Simulation summary

Formula; Space group; Theory; Reflectance (450 nm) [%]; Reflectance (550 nm) [%]; Reflectance (633 nm) [%]; Reflectance (650 nm) [%]
orthorhombic BaLaAu10; Pmmm, orthorhombic; r²SCAN; 43; 51; 63; 63